one-shot HSE06 on r²SCAN+rVV10 orbitals and geometries gives a free-standing (100) film of 6 cation layers cut from polar orthorhombic (Pca21) Hf0.5Zr0.5O2 (polar axis c, Hf and Zr in alternate planes, 1×2 cell, bare, doped with 1 Y for Hf and 1 interstitial H per 51 Å² cell, dopants in the outermost cation layer at the face with the lower vacuum level before doping) (remark: not checked against measurements; the doped film is only metastable; the k-mesh can miss a band edge) an IE at the face with the higher vacuum level in the undoped film of 8.36 eV, an E_vac − E_VBM at the face with the lower vacuum level before doping of 6.92 eV, an electron affinity at the face with the higher vacuum level before doping of 3.11 eV, an EA at the face with the lower vacuum level prior to doping of 1.67 eV and a calculated energy band gap (counting any surface states) of 5.25 eV.

DFT (PBEsol) gives the band of the torsion of OH bonded to Si (one mode per cell) at the reacting site before the step O-Hf(OMe)3* → O-HfH(OMe)2* + H2C=O (earlier: Hf(OMe)4 monomer binds at O-H and loses OMe as MeOH) on Q³ α-cristobalite SiO2(101) surface (4.9 SiOH nm⁻²) (computational cell 1.6 nm² in area) (remark: such values missed their lab check in r2SCAN+rVV10) a harmonic vibrational frequency of 766 cm^-1.

r²SCAN+rVV10//rev-vdW-DF2 predicts that the reaction NiCp(NO)* → Ni(NO)* + (Cp)* on Al-terminated NiAl(100) (remark: the same calculation in rev-vdW-DF2 missed its lab check; an adsorbate's ring lies on the surface, and has nearly left its metal; it probably has a faster way to split; no saddle, and the path may rise further) has a barrier along the proposed path, relative to the adsorbed reactant of 0.43 eV.

LAK on r²SCAN geometries gives an O atom (bonded to 3 In; 2.83 Å from the defect) at interstitial H (charge +1; as a hydroxyl; nearest metals Ga at 2.5 Å, In at 2.7 Å, Ga at 2.9 Å, In at 3.1 Å and Zn at 3.1 Å) in InGaZnO4 (amorphous, quench rate = 3 K/ps) (remark: such values missed their lab check; a learned potential made the glass) a ¹⁷O C_Q of 4.28 MHz.

optB86b-vdW on r²SCAN geometries gives vacancy-mediated migration of lithium in MoP (molybdenum monophosphide) [P-6m2] (Mo-site species + V_Mo pair, chemical-potential range cut off by elemental precipitation or spontaneous vacancies, stability against other compounds not imposed) (remark: the same calculation in r2SCAN missed its lab check; a structure wasn't relaxed in its final electronic state; a saddle isn't fully relaxed; diffusion in real samples may be far faster) an Ea for diffusion, equilibrium cv, Mo-rich of 6.02 eV and an Ea for diffusion, equilibrium cv, P-rich of 4.64 eV.

HSE06 hybrid DFT predicts that a defect pair of a substitutional gold dopant and a lithium interstitial in Si (elemental silicon) (charge -1, spin 1/2, about C1 symmetry, nucleus: Au with 4 Si at 2.35 to 2.44 Å and 1 Li at 2.44 Å, part of the defect, 2.44 Å from the atom with the most spin) (remark: transition-metal guests' couplings missed their lab check; the orbital term is left out, and may be large) has a ¹⁹⁷Au Fermi contact term a_iso of -21.5 MHz and a b(¹⁹⁷Au) (A∥ = A_iso + 2b) of 18.2 MHz.

r2SCAN meta-GGA gives a Zn atom (bonded to 4 O; 3.29 Å from the defect) at an O vacancy with one H 2.3 Å away (charge -1; as H on metal; the missing O was bonded to 1 In and 2 Ga; the metals nearest to the vacant site are Ga at 1.7 Å, In at 1.7 Å, Ga at 2.2 Å, Zn at 3.2 Å and In at 3.2 Å) in amorphous mixed oxide of indium, gallium and zinc in the atomic proportions 2:1:1 (remark: such values missed their lab check; a learned potential made the glass; it may ionize in a larger cell; metals trap two of the electrons, and in HSE06 such forms are almost never as stable as charge +1) a C_Q(⁶⁷Zn) of -22.7 MHz and an asymmetry parameter of the nuclear quadrupole interaction of 0.44.

harmonic transition-state theory on RPBE//rev-vdW-DF2 gives the reaction Ir(cyclo[CCH2CH2CHCHCH2CH2CH])(Cp)* → Ir(Cp)* + cyclo[CCH2CH2CHCHCH2CH2CH]* on Ir(100) (remark: the saddle is mainly another motion than the bond's breaking; further bonds break past the saddle) a log10(k_rev/s⁻¹) at 300 °C, per site at unit coverages of -1.6.

HSE06 hybrid DFT gives Hf on C's site in C [Fd-3m] (charge -1, spin 1/2, about D2d symmetry, nucleus: C with 4 C at 1.54 Å, 5.28 Å from the atom with the most spin, mean of 8 alike) a carbon-13 contact hyperfine coupling of 3.72 MHz, an anisotropic ¹³C HFC A_aniso (A∥ = A_iso + 2A_aniso) of 0.08 MHz and a N↑ − N↓ in the atom's Voronoi cell of 0.002 electrons.

transition-state theory on r²SCAN+rVV10 gives the reaction Sn-O + NH3 → Sn-NH2 + H-O of one molecule with one Sn-O bond in vitreous SnO2 (one typical site: 2.12 Å bond, attacked Sn with 6 O neighbors, leaving O with 4 Sn neighbors, angles to the bond 95°, 100° and 117°) (remark: not checked against measurements; a learned potential made the glass; other bonds change too; may be several orders of magnitude too high; the search is unsure in glasses with a metal; includes the molecule's move from another atom, where it may react more easily; no tunnelling or back reaction) a common logarithm of the rate constant in s⁻¹ at T = 25 °C, given a molecule neighboring the bond of -0.8.

transition-state theory on HSE06-D3(BJ)//r²SCAN+rVV10 with a CCSD(T) cluster correction predicts that the reaction N-Si(SiCl3)Cl2* + NH2 → N-Si(SiCl3)Cl(NH2)* + Cl (ligand's substitution by a radical; following N-H* + Si2Cl6 → N-Si(SiCl3)Cl2* + HCl; the grafted Si is bonded to one NH of the surface; SiCl3 = trichlorosilyl) on (0001) face of β-Si3N4 bearing 6.0 NH2 and 6.0 NH per 100 Å² (simulation box cross-sectional area: 1.50 nm2) (remark: not checked against measurements; a barrierless path may exist) has a log10 of the pseudo-first-order rate constant (s⁻¹) for reaction of a free site with the gas at 1 Torr and 100 °C of -3.6, a log10 of the pseudo-first-order rate constant (s⁻¹) for reaction of a free site with the gas at 1 Torr and 200 °C of -2.5, a log10 of the pseudo-first-order rate constant (s⁻¹) for reaction of a free site with the gas at 1 Torr and 300 °C of -1.7, a log10 of the pseudo-first-order rate constant (s⁻¹) for reaction of a free site with the gas at 1 Torr and 400 °C of -1.1, a base-10 logarithm of the first-order rate constant in s⁻¹ from the initial state at 100 °C of 4.1 and a base-10 logarithm of the first-order rate constant in s⁻¹ from the initial state at 200 °C of 5.6.

r²SCAN+rVV10 gives a substrate-free HfO2 film 6 cation layers thick, cut parallel to the (001) plane of the antipolar Pbca crystal (indexed on a 10.0 × 5.2 × 5.0 Å cell, clean surfaces, 1 La substituting for Hf and 1 interstitial H per 52 Å² cell, dopants in the subsurface cation layer) (remark: not checked against measurements; includes a move of the H to the surface; the k-mesh can miss a band edge) an IE (dopant-side face) of 6.09 eV, an ionization energy (IE) on the side opposite the dopants of 7.08 eV, a dopant-side electron affinity of 2.13 eV, an EA (far face) of 3.12 eV and a calculated energy band gap (counting any surface states) of 3.96 eV.